We ran r²SCAN on K<sub>2</sub>ZnCH<sub>6</sub> (Pnma) (remark: with a line 89% as strong at 744 cm⁻¹) and found that its dominant Raman peak position (700–1400 cm⁻¹ window) is 1238 1/cm.
When ZnSeO<sub>4</sub> (Pnma) (window: 700 1400) is calculated with r2SCAN+rVV10, the dominant Raman peak position (700–1400 cm⁻¹ window) is 872 1/cm, the differential Raman cross-section per unit volume of the most intense peak between 700 and 1400 cm⁻¹ is 424.6 10⁻⁹ per cm and steradian, the total Raman dS/dΩ (non-LO modes, 700–1400 cm⁻¹) is 750.7 10⁻⁹ per cm and steradian, the integrated intensity of the strongest Raman peak between 700 and 1400 cm⁻¹ relative to the whole spectrum is 40 % and the frequency of the highest optical mode at q = 0 neglecting LO–TO splitting is 921 1/cm.
When KIO<sub>2</sub>F<sub>2</sub> (Pca2<sub>1</sub>) (window: 700 1400) is calculated with r²SCAN, the dominant Raman peak position (700–1400 cm⁻¹ window) is 808 1/cm, the differential Raman cross-section per unit volume of the most intense peak between 700 and 1400 cm⁻¹ is 238.6 10⁻⁹ per cm and steradian, the total Raman dS/dΩ (non-LO modes, 700–1400 cm⁻¹) is 499.3 10⁻⁹ per cm and steradian, the integrated intensity of the strongest Raman peak between 700 and 1400 cm⁻¹ relative to the whole spectrum is 24 % and the frequency of the highest optical mode at q = 0 neglecting LO–TO splitting is 852 1/cm.
When KIO<sub>3</sub> (P-42<sub>1</sub>c) (window: 700 1400) is calculated with r²SCAN, the dominant Raman peak position (700–1400 cm⁻¹ window) is 755 1/cm, the differential Raman cross-section per unit volume of the most intense peak between 700 and 1400 cm⁻¹ is 1525.7 10⁻⁹ per cm and steradian, the total Raman dS/dΩ (non-LO modes, 700–1400 cm⁻¹) is 2935.7 10⁻⁹ per cm and steradian, the integrated intensity of the strongest Raman peak between 700 and 1400 cm⁻¹ relative to the whole spectrum is 40 % and the frequency of the highest optical mode at q = 0 neglecting LO–TO splitting is 803 1/cm.
We ran r²SCAN on monazite-type LaAsO<sub>4</sub> (P2<sub>1</sub>/c) (window: 700 1400) and found that its dominant Raman peak position (700–1400 cm⁻¹ window) is 851 1/cm, its differential Raman cross-section per unit volume of the most intense peak between 700 and 1400 cm⁻¹ is 165.6 10⁻⁹ per cm and steradian, its total Raman dS/dΩ (non-LO modes, 700–1400 cm⁻¹) is 284.1 10⁻⁹ per cm and steradian, its integrated intensity of the strongest Raman peak between 700 and 1400 cm⁻¹ relative to the whole spectrum is 27 % and its frequency of the highest optical mode at q = 0 neglecting LO–TO splitting is 866 1/cm.